Simulation summary

Zr₂NBr₂ (P3̄m1), wavelength: 633, thickness: 10 / r²SCAN+rVV10 / lowest of the three principal plasma energies 0.55 eV / energy E_pl of the lowest-lying plasmon 20.20 eV / negative of the ratio of the real to the imaginary part of the permittivity at 633 nm 0.00
AlBeCu₂ (Fm3̄m) / r2SCAN / lowest of the three principal plasma energies 8.35 eV / solar absorptance of a flat surface 31 % / negative of the ratio of the real to the imaginary part of the permittivity at 250 nm 0.58 / power reflection coefficient at 250 nm 50 % / daylight transmittance at a film thickness of 10 nm 34 % / reflectance difference between polarizations at 250 nm 0 points
SrPb (Pm-3m), wavelength: 633, thickness: 10 / r2SCAN / lowest of the three principal plasma energies 6.59 eV / power reflection coefficient at 633 nm 77 % / negative of the ratio of the real to the imaginary part of the permittivity at 633 nm 1.98 / L* value 85 / red–green coordinate a* -1 / b* color value (+ yellow, − blue) 28
CaYPd4Au2 (P4/mmm), wavelength: 633, thickness: 10 / r2SCAN / lowest of the three principal plasma energies 4.30 eV / power reflection coefficient at 633 nm 57 % / negative of the ratio of the real to the imaginary part of the permittivity at 633 nm 0.04 / L* value 78 / red–green coordinate a* 4 / b* color value (+ yellow, − blue) 1
PbTlBa (P3m1), wavelength: 800, thickness: 10 / PBEsol / lowest of the three principal plasma energies 3.15 eV / power reflection coefficient at 800 nm 51 % / negative of the ratio of the real to the imaginary part of the permittivity at 800 nm 0.00 / L* value 74 / red–green coordinate a* 1 / b* color value (+ yellow, − blue) -5
Al₂RuTc (Fm3̄m), wavelength: 633, thickness: 10 / PBEsol / lowest of the three principal plasma energies 8.00 eV / median-to-maximum ratio of the plasma frequencies along the three principal axes 1 / optical transmission window width above the lowest-energy plasmon 0.00 eV / power reflection coefficient at 633 nm 85 % / negative of the ratio of the real to the imaginary part of the permittivity at 633 nm 3.59 / L* value 76
BeCu₂Zr (Fm3̄m), wavelength: 633, thickness: 10 / PBE / lowest of the three principal plasma energies 4.28 eV / energy E_pl of the lowest-lying plasmon 15.14 eV / power reflection coefficient at 633 nm 45 % / negative of the ratio of the real to the imaginary part of the permittivity at 633 nm 0.06 / L* value 69 / red–green coordinate a* 5
Tl₂Sr₃H₂ (I4/mmm), wavelength: 633, thickness: 10 / r²SCAN+rVV10 / lowest of the three principal plasma energies 1.66 eV / optical transmission window width above the lowest-energy plasmon 0.00 eV / power reflection coefficient at 633 nm 63 % / negative of the ratio of the real to the imaginary part of the permittivity at 633 nm 0.49 / L* value 78 / red–green coordinate a* 9
PdTlPb (F-43m), wavelength: 633, thickness: 10 / PBEsol / lowest of the three principal plasma energies 7.21 eV / power reflection coefficient at 633 nm 81 % / negative of the ratio of the real to the imaginary part of the permittivity at 633 nm 1.64 / L* value 91 / red–green coordinate a* -2 / b* color value (+ yellow, − blue) 9
In₅Sr₉ (P4/mmm), wavelength: 555, thickness: 10 / PBEsol / lowest of the three principal plasma energies 2.82 eV / median-to-maximum ratio of the plasma frequencies along the three principal axes 1 / power reflection coefficient at 555 nm 54 % / negative of the ratio of the real to the imaginary part of the permittivity at 555 nm 0.59 / L* value 79 / red–green coordinate a* 3
layered perovskite MoSr₂O₄ / r²SCAN+rVV10 / lowest of the three principal plasma energies 0.21 eV / solar absorptance of a flat surface 65 % / negative of the ratio of the real to the imaginary part of the permittivity at 633 nm 0.00 / power reflection coefficient at 633 nm 28 %
Pd2B (P-3m1), wavelength: 633, thickness: 10 / PBEsol / lowest of the three principal plasma energies 6.45 eV / power reflection coefficient at 633 nm 50 % / negative of the ratio of the real to the imaginary part of the permittivity at 633 nm 0.11 / L* value 75 / red–green coordinate a* -1 / b* color value (+ yellow, − blue) 5